Calculated properties

Task: estimate the PBEsol result for Ta<sub>2</sub>CS (R-3m) ((10-10)-plane biaxial strain: -1.2%).
Answer: min. optical phonon freq. at Γ (imag. as negative) 158.2 cm^-1

Task: estimate the PBEsol result for SnZnPAs (P3m1).
Answer: elastic stiffness coefficient c<sub>44</sub> 21.49 GPa